Y$_{2}$TaP$_{3}$O (Immm) by HSE06 -> ΔH$_{f}$ -1.51 eV per atom
Zr6SiP2 (P-62m) by PBEsol -> average volume per atom 18.5 A^3/atom
In$_{2}$AlSb$_{3}$ (Cmmm) by PBEsol -> average volume per atom 26.1 A^3/atom
PdGe$_{3}$ (Pmmn) by r2SCAN -> ΔH$_{f}$ 0.09 eV per atom